- tetragonal AlTiBi₂O₆ (space group No. 107): r²SCAN density of states within about 0.4 eV of the Fermi level 0.185 states/eV per atom, spin polarisation near the Fermi level 52.73 %, largest spin moment on one atom 0.583 μB
- HfTi2TaSi8 (space group Pm): GGA-PBEsol density of states within about 0.4 eV of the Fermi level 0.354 states/eV per atom
- monoclinic Cu₂ZnCa₃O₆ (space group No. 10), neutral interstitial H (Hᵢ), 24-atom cell: r²SCAN (remark: doubtful) density of states within about 0.4 eV of the Fermi level 0.148 states/eV per atom
- trigonal Pt₃SeS₅ (space group No. 156), Fe on the Pt site (FePt) (site 2 of 3), 8.33% Fe: rev-vdW-DF2 density of states within about 0.4 eV of the Fermi level 0.210 states/eV per atom, spin polarisation near the Fermi level -26.91 %, net spin moment of the cell 1.241 μB, largest spin moment on one atom 1.119 μB
- orthorhombic Al₁₂NbTaTi₂ (space group No. 47), neutral Ta on the Al site (TaAl) (site 1 of 6), 32-atom cell: GGA-PBEsol density of states within about 0.4 eV of the Fermi level 0.328 states/eV per atom
- orthorhombic Ti₃NbSi₂Ge₂ (space group No. 47): GGA-PBEsol density of states within about 0.4 eV of the Fermi level 0.605 states/eV per atom
- cubic Fe (space group No. 225): GGA-PBE density of states within about 0.4 eV of the Fermi level 1.605 states/eV per atom
- rhombohedral Sn₂TiSe₆ (space group No. 148): GGA-PBE density of states within about 0.4 eV of the Fermi level 0.461 states/eV per atom
- W2MoCrN4 (space group P-3m1): WC (remark: doubtful) density of states within about 0.4 eV of the Fermi level 0.501 states/eV per atom
- Sn5Si7 (space group Cm), As substituting for Si (site 2 of 7), 7.14% As: r²SCAN density of states within about 0.4 eV of the Fermi level 0.148 states/eV per atom
- α-Sn (space group Fd-3m): GGA-PBE density of states within about 0.4 eV of the Fermi level 0.106 states/eV per atom, shear modulus (Hill average) 20.45 GPa, Young's modulus (Hill average) 51.54 GPa, elastic constant C11 55.09 GPa, elastic constant C12 26.25 GPa, elastic constant C44 25.84 GPa [experimental value: C11 = 69 GPa (cubic, single crystal), C12 = 29.3 GPa (semiconducting form), C44 = 36.2 GPa (gray tin, 300 K); Sn (I41/amd): Young's modulus = 45 GPa (293 K); Sn (tetragonal, I41/amd): shear modulus = 18 GPa (298 K)]
- trigonal Al₂Ga₄N₃As₃ (space group No. 156), In on the Ga site (InGa) (site 3 of 4), 1 in 12: r²SCAN density of states within about 0.4 eV of the Fermi level 0.067 states/eV per atom